First-principles data

formula & symmetry & system & method & remark & result \\
\hline
tetragonal Y$_{2}$La$_{9}$Ca & P4/mmm, #123 & neutral Y vacancy defect, 24-atom cell & WC & - & density of states within about 0.4 eV of the Fermi level 1.595 states/eV per atom \\
rhombohedral BiSb$_{2}$Te$_{4}$ & R$\bar{3}$m, #166 & neutral Sb on the Te site (3-fold site), 28-atom cell & HSE06+D3(BJ) & doubtful & density of states within about 0.4 eV of the Fermi level 0.357 states/eV per atom \\
tetragonal Ga$_{2}$In$_{6}$Sr & P4/mmm, #123 & neutral In on the Sr site, 36-atom cell & r2SCAN & - & density of states within about 0.4 eV of the Fermi level 0.423 states/eV per atom \\
monoclinic Sn$_{2}$AgCu$_{5}$Sb$_{2}$ & Pm, #6 & - & PBEsol & - & density of states within about 0.4 eV of the Fermi level 0.367 states/eV per atom; shear modulus (Hill average) 14.98 GPa; Young's modulus (Hill average) 42.76 GPa; highest zone-centre vibration of the computed cell 192.3 cm⁻¹; energy of mixing from Ag3SnSb and Cu3SnSb in the P21/m structure 16.62 meV/atom; Poisson's ratio (Hill average) 0.427 \\
monoclinic NiCoIr$_{6}$ & C2/m, #12 & neutral Ir vacancy defect (next to 2 Co, 8 Ir and 2 Ni), 32-atom cell & r2SCAN & - & density of states within about 0.4 eV of the Fermi level 1.013 states/eV per atom; spin polarisation near the Fermi level -12.73 %; net spin moment of the cell 14.46 μB; largest spin moment on one atom 2.024 μB \\
tetragonal NiRh$_{5}$S$_{8}$ & I$\bar{4}$m2, #119 & neutral Rh vacancy defect (4-fold site), 28-atom cell & PBEsol & - & density of states within about 0.4 eV of the Fermi level 0.643 states/eV per atom \\
trigonal Al$_{6}$Cu$_{3}$Ru & P3m1, #156 & Si atom occupying an Al lattice site (site 3 of 6), 1 in 24 & r2SCAN & - & density of states within about 0.4 eV of the Fermi level 0.195 states/eV per atom \\
Ba6RhPd2Au & R3 & neutral Pd vacancy (next to 6 Ba and 1 Rh), 30-atom cell & v2-sregTM & - & density of states within about 0.4 eV of the Fermi level 0.667 states/eV per atom \\
orthorhombic Pd$_{3}$MnLa$_{2}$Sb$_{4}$ & C222, #21 & In atom occupying a Sb lattice site (site 2 of 3), 1 in 12 & r2SCAN & not the ground state & density of states within about 0.4 eV of the Fermi level 0.378 states/eV per atom; spin polarisation near the Fermi level -9.50 %; net spin moment of the cell 13.37 μB; largest spin moment on one atom 4.194 μB \\
monoclinic ordered Ga$_{0.5}$In$_{0.5}$As$_{0.5}$Sb$_{0.5}$ & P2/m, #10 & - & r2SCAN & - & density of states within about 0.4 eV of the Fermi level 0.172 states/eV per atom \\
tetragonal InAg$_{2}$Au & I4/mmm, #139 & Ni atom occupying an Ag lattice site, 1 in 18 & PBEsol & - & density of states within about 0.4 eV of the Fermi level 0.309 states/eV per atom \\
ThSi2-type YSi$_{2}$ & I4$_{1}$/amd, #141 & - & optB88-vdW & - & density of states within about 0.4 eV of the Fermi level 0.439 states/eV per atom \\